Calculations on the complex formed by Sn replacing Ga and Ca replacing Ga (Sn_Ga–Ca_Ga) in beta-gallium(III) oxide (C2/m) (lowest-energy structure taken separately for each charge) with DFT (r2SCAN) (remark: not checked against measurements) yield an Ω_rel at q = 0 of 18.1 Å^3, a rate of change of formation energy with (001) in-plane biaxial tensile strain at charge 0 of -312 meV/% and a strain coefficient of the formation energy for uniaxial stress along [100], tension positive, charge state q = 0 of -60 meV/%. With rev-vdW-DF2, we obtain for an ordered monolayer of the alcohol C4H10O (R-OH → RO* + H*, R = butyl, H* on a surface anion) on unpassivated (110) face of rutile-structured GeO₂ (coverage 2.8 molecules nm⁻², 1 per surface cell) (remark: sensitive to the slab's thickness) a number of tail bonds in the gauche conformation of 0 per cell, a mean count of surface attachment bonds of 1 per molecule and a bond distance between the adsorbate O and the surface Ge of 1.86 angstrom.